Compound & Space group & System & Method & Closest silver–tellurium distance, charge state +1 [Å] \\
\hline
BiSbTe3 & P2/m & interstitial Ag, an ordered alloy & r2SCAN+rVV10 & 2.94 \\